Computed values

- NaCl-type AgCl: PBEsol+D3(BJ) calculated smallest valence-to-conduction band gap at the same k-point 3.344 eV; vs expt.: smallest direct gap 5.15 eV